{"formula": "PbIn2I6", "sg": "R3", "xc": "r2SCAN+rVV10", "number of electrons in occupied 6s states per Pb atom": 2.0, "centre of gravity of the occupied Pb 6s states with respect to the top of the valence band [eV]": -7.67, "number of electrons in occupied 6p states per Pb atom": 1.5, "number of electrons in occupied 5s states per In atom": 1.5, "centre of gravity of the occupied In 5s states with respect to the top of the valence band [eV]": -3.71, "number of electrons in occupied 5p states per In atom": 1.3}
{"formula": "BaCoRuO6", "sg": "P312", "xc": "r2SCAN+U", "magnitude of e²qQ/h at the Co site [MHz]": 12.7, "highest NQR transition frequency for Co [MHz]": 2.73, "ruthenium electric field gradient (Vzz) [×10²¹ V/m²]": -9.42, "ηQ(Ru)": 0.00, "magnitude of e²qQ/h at the Ru site [MHz]": 105, "highest NQR transition frequency for Ru [MHz]": 31.4}
{"formula": "DyMgIn", "sg": "P-62m", "xc": "r²SCAN", "compression modulus [GPa]": 59}
{"formula": "Y2ZrIr2", "sg": "Immm", "xc": "r²SCAN", "mean Y Bader volume [Å^3]": 16.1, "mean Zr Bader volume [Å^3]": 19.2, "mean Ir Bader volume [Å^3]": 29.8}
{"formula": "Ag2BiF6", "sg": "Pmn21", "xc": "r²SCAN", "mean Bader effective charge QB of Ag [e]": 1.07, "mean Bader effective charge QB of Bi [e]": 2.27, "mean Bader effective charge QB of F [e]": -0.73}
{"formula": "RhAl2", "sg": "I4/mmm", "xc": "r²SCAN", "calculated Eg [eV]": 0.00}
{"formula": "Sr2Ag4SnGe3", "sg": "P-4m2", "xc": "HSE", "calculated Eg [eV]": 0.00}
{"formula": "Ba2CuAgP2", "sg": "P-6m2", "xc": "r2SCAN+rVV10", "first-neighbor distance r(Ag–P) [Å]": 2.51, "first-neighbor distance r(Cu–P) [Å]": 2.51, "first-neighbor distance r(Ba–Cu) [Å]": 3.35}